Simulation summary

crystal	space group	theory	calculated minimum direct band gap [eV]	mass per unit volume [g cm⁻³]	decomposition energy ΔE_d (compound minus competing phases) [meV/atom]
MgInAsSe	P3m1	HSE06 hybrid DFT	1.33	4.39	60